Crystal, System, Theory, Remark, Segregation energy from a substitutional site in bulk NiAl (negative if bound) [eV]
Ni_Al at the Σ3 (112)[1-10] STGB in CsCl-type NiAl, "substituting on the most open Al site, one antisite atom per 0.80 nm²", DFT (r2SCAN), not checked against measurements, 0.14